Crystal & Symmetry & Case & Functional & Remark & Density of states within about 0.4 eV of the Fermi level [states/eV per atom] \\
\hline
HfTaNbC3 & P-3m1 & - & LDA & - & 0.279 \\
SrAlSi & P-6m2 & Cd atom occupying an Al lattice site (Cd_{Al}), substitution level 1/8 & LAK & - & 0.341 \\
Nb4C3Si & P63/mmc & Hf substituting for Nb (3-fold site), 12.5% Hf & r2SCAN & doubtful & 0.350 \\
Ga3AsSb2 & P3m1 & neutral Sb antisite on the As site (Sb_{As}), 24-atom supercell & PW91 & doubtful & 0.050 \\
MoPtNi & Imm2 & - & PBEsol & - & 0.674 \\
W6MoN7 & P-6m2 & Cl atom occupying a N lattice site (Cl_{N}) (site 2 of 4), 4.76% Cl substitution & r2SCAN+D3(BJ)-ATM & doubtful: the cell isn't fully relaxed & 0.480 \\
SnGe10Si & Pm & neutral Ge self-interstitial (Ge_{i}), 24-atom supercell & r2SCAN & - & 0.160 \\
ZrW2 & Fd-3m & neutral W vacancy, 24-atom cell & PBEsol & - & 0.746 \\